DFT results

At the PET-OMat-S+D3(BJ) (machine-learned potential) level, monoclinic AsBi3Se2Te4 (Cm) shows an enthalpy of formation of -0.23 eV atom⁻¹.

According to HSE, orthorhombic Pt5Re (Cmmm) has an enthalpy of formation of -0.05 eV atom⁻¹.